DFT results

gas-phase dissociative ionization e⁻ + W(O)Et4 → WEt4⁺ (rearranged) + O + 2 e⁻
functional: PBE0-D3(BJ)//ωB97X-D3(BJ)
remark: not checked against measurements
thermochemical threshold energy at 0 K: 12.29 eV

gas-phase dissociative ionization e⁻ + YCl2(OSiMe3) → YCl(OSiMe3) + Cl⁺ + 2 e⁻
functional: B2GP-PLYP-D3(BJ)//ωB97X-D3(BJ)
remark: not checked against measurements
thermochemical threshold energy at 0 K: 18.12 eV

the gas-phase dissociative electron attachment e⁻ + AsMe2(NiPr2) → AsMe(NiPr2)⁻ + CH3
functional: ωB97M-V//ωB97X-D3(BJ)
remark: not checked against measurements
thermochemical threshold energy at 0 K: 1.85 eV

gas-phase ion-pair formation e⁻ + SbCl2(NEt2) → SbCl2⁻ + NEt2⁺ (rearranged) + e⁻
functional: B2GP-PLYP-D3(BJ)//ωB97X-D3(BJ)
remark: not checked against measurements; a ground state's spin is unsure
thermochemical threshold energy at 0 K: 5.69 eV